Computed values

RPA+rSE@PBEsol//r2SCAN+rVV10 run on AlMe2Cl adsorbed on fluorinated monoclinic HfO2(-111), with 18.3 F per nm², adsorbed as the whole molecule, 0.76 per square nanometre (remark: not checked against measurements; counts from the monomer, though the vapour can be largely dimers; the surface is metastable, as it has a lower form; a bond of the surface opens) finished: energy of adsorption, negative when adsorption is favorable = -1.40 eV
rev-vdW-DF2 run on SiH2F2 adsorbed on Ru/Si-terminated CsCl-type RuSi(110) (remark: this method missed its lab check; some starts fell apart, so it may be short-lived) finished: Ead (negative = bound) = -1.60 eV, E_form (ref. HF(g), SiH4(g), H2(g)) = -4.08 eV
rev-vdW-DF2 run on adsorbed Mo(CO)6 on Mo(110) (remark: this method missed its lab check) finished: Ead (negative = bound) = -4.69 eV, ΔEf [Mo(s), CH4(g), H2O(g), H2(g) reference] = 6.74 eV
r2SCAN+rVV10//rev-vdW-DF2 run on TaF4 adsorbed on N-terminated ε-TaN(10-11) (remark: the same calculation in rev-vdW-DF2 missed its lab check) finished: Ead (negative = bound) = -4.91 eV, formation energy relative to Ta(s), HF(g) and H2(g) = -8.04 eV